Simulation summary

r2SCAN+rVV10 run on P63/mmc C(0001) on F-43m ZnS(110) finished: shortest nearest-neighbor distance across the interface = 3.35 Å, interface dipole Δ = -0.242 eV
r2SCAN+rVV10 run on hexagonal Ru (10-10)/tetragonal BaO2 (001) interface finished: shortest nearest-neighbor distance across the interface = 1.95 Å, interface dipole Δ = 0.0419 eV
r²SCAN run on La2Co3Si5 (Ibam, no. 72) (remark: the crystal is unstable) finished: negative of the reaction energy with solid Cu = 1.23 eV per Cu atom
r2SCAN+rVV10 run on Pm-3m FeCo(110) on P63mc BeO(10-10) finished: shortest nearest-neighbor distance across the interface = 2.03 Å, interface dipole Δ = 1.04 eV
a dielectric-dependent hybrid + spin-orbit coupling run on interface of NaSbO3 with PbTi0.75Ge0.25O3 on LSAT(001) (remark: this method failed a lab check: barrier for electrons) finished: barrier height for electrons going from NaSbO3 to PbTi0.75Ge0.25O3 = 0.867 eV
r²SCAN run on film of Ag on BeTe (110) finished: γ_int = 0.777 J/m²
r2SCAN+rVV10 run on ε-NiIn (P6/mmm), partner: Al(111) finished: work of adhesion to Al(111) (r2SCAN+rVV10) = 3.37 J/m²
r2SCAN+rVV10 with HSE06 band edges run on trigonal BaMg2As2 (0001) covered by hexagonal MoTe2 (0001) finished: barrier height for holes going from MoTe2 to BaMg2As2 = -0.632 eV, barrier height for electrons going from BaMg2As2 to MoTe2 = -0.997 eV
r²SCAN run on MgTi3N (Pm-3m), (310) surface finished: surface energy = 2.22 J/m²
r2SCAN+rVV10 run on Pbam Y4C5(110) on Cmcm CaSO4(010) (remark: this method failed a lab check: work of separation) finished: ideal work of separation = 0.596 J/m²
r²SCAN run on DyAl2Si (Cmcm, no. 63) finished: formation energy from the elements = -0.39 eV per atom
r2SCAN+rVV10 with HSE06 band edges run on tetragonal AlInAs2 (100) [zincblende (110)] covered by tetragonal BiOI (001) finished: barrier height for holes going from BiOI to AlInAs2 = -1.92 eV, barrier height for electrons going from AlInAs2 to BiOI = -1.30 eV
r2SCAN+rVV10 run on single-layer MoS2 on a Cr (110) electrode (remark: the sheet didn't stay whole) finished: unrelaxed work of adhesion = 2.05 J/m², interfacial separation d_int = 2.09 Å, contact work function = 5.12 eV, E_vac(with sheet) − E_vac(without sheet) = -0.184 eV
HSE06 with r2SCAN's spin-orbit shift run on 1L-BiTeBr/1L-antimonene (remark: unreliable, as it has next to no gap) finished: calculated energy gap of antimonene = 1.47 eV, calculated energy gap of BiTeBr = 1.41 eV
r2SCAN+rVV10 run on bcc W (100)/tetragonal MoSi2 (001) interface, lattice match 2 finished: ideal work of separation = 5.93 J/m², shortest nearest-neighbor distance across the interface = 2.66 Å, work function of W minus that of MoSi2 = -0.354 eV
r2SCAN+rVV10 run on cubic RbBr (110)/orthorhombic RbO (011) interface, lattice match 2 finished: ideal work of separation = 0.230 J/m², shortest nearest-neighbor distance across the interface = 2.74 Å, interface dipole Δ = 0.482 eV
r2SCAN+rVV10 with HSE06 band edges run on hexagonal MoTe2 (0001) covered by cubic InP (100) finished: barrier height for holes going from InP to MoTe2 = 0.228 eV, barrier height for electrons going from MoTe2 to InP = 0.401 eV
r²SCAN run on CuAl2-type Zr2Ni finished: net magnetic moment μ = 0.00 μB/atom
r2SCAN+rVV10 with HSE06 band edges run on rhombohedral KSmS2 (10-14) covered by cubic GaAs (110) (remark: 4f levels left out) finished: barrier height for holes going from GaAs to KSmS2 = 1.50 eV, barrier height for electrons going from KSmS2 to GaAs = -0.284 eV
r2SCAN with HSE06 band edges run on V on Ga2AsP(001) (remark: this method failed a lab check: a barrier's change between two contacts on one III–V crystal; this method failed a lab check: a barrier's change between two nitrides or other such compounds on Si or Ge) finished: n-SBH = 1.11 eV, p-SBH = 0.698 eV
HSE06 with r2SCAN's spin-orbit shift run on 1L-PtO2/1L-SnS2 finished: calculated energy gap of SnS2 = 2.46 eV, calculated energy gap of PtO2 = 3.43 eV
r2SCAN+rVV10 run on Fm-3m ZrC(100) on P-3m1 Ta2C(10-10), fit 2 finished: ideal work of separation = 3.47 J/m², shortest nearest-neighbor distance across the interface = 2.17 Å, work function of ZrC minus that of Ta2C = -0.240 eV
r2SCAN+rVV10 run on cubic Fe (110)/rhombohedral CaCO3 (10-11) interface finished: shortest nearest-neighbor distance across the interface = 2.08 Å, interface dipole Δ = 1.88 eV
r2SCAN+rVV10 with HSE06 band edges run on P-4m2 InGaP2(112) [zincblende (110)] on F-43m ErNiSb(110) (remark: 4f levels left out) finished: barrier height for holes going from InGaP2 to ErNiSb = -0.532 eV, barrier height for electrons going from ErNiSb to InGaP2 = 0.852 eV
HSE06 + spin-orbit coupling run on interface of In0.75Al0.25As with AlSb on In0.75Al0.25As(001) finished: barrier height for electrons going from In0.75Al0.25As to AlSb = 0.884 eV, barrier height for holes going from In0.75Al0.25As to AlSb = -0.491 eV, calculated energy gap of In0.75Al0.25As = 0.851 eV, calculated energy gap of AlSb = 1.24 eV
r²SCAN run on Lu2Hf4Ga3C3 (Cmcm, no. 63) finished: density = 10.74 g/cm^3, signed distance to the hull of all other phases (positive above) = 76 meV/atom, atomisation energy per atom = 6.27 eV per atom, N(E_F) = 0.28 per eV per atom
r2SCAN+rVV10 run on S-terminated Ti2SC (0001) (211 MAX type)–Al (111) interface finished: ideal work of separation = 1.62 J/m², work of adhesion (lesser of the work of separation and twice the metal surface energy) = 1.62 J/m², Young–Dupré contact angle = 55.1 deg, equilibrium interface separation d_eq = 2.16 Å
r2SCAN+rVV10 run on cubic BaF2 (111)/orthorhombic Y3TaO7 (110) interface finished: ideal work of separation = 1.03 J/m², shortest nearest-neighbor distance across the interface = 2.11 Å, interface dipole Δ = -1.46 eV
GGA-PBEsol run on Sc2Ti13Re4Os2B18 (Cmmm, no. 65) finished: average volume per atom = 10.5 Å³ per atom
r²SCAN run on film of Os on BAs (110) finished: γ_int = 2.00 J/m²
r2SCAN+rVV10 with HSE06 band edges run on Pnma NaMgF3(010) on R-3 La4Ti3O12(10-14) finished: barrier height for holes going from NaMgF3 to La4Ti3O12 = -3.16 eV, barrier height for electrons going from La4Ti3O12 to NaMgF3 = 1.96 eV
r2SCAN+rVV10 run on P-3m1 MgI2(01-11) on P4/mmm K2PtCl4(111), fit 2 finished: ideal work of separation = 0.301 J/m², shortest nearest-neighbor distance across the interface = 2.54 Å, interface dipole Δ = 0.319 eV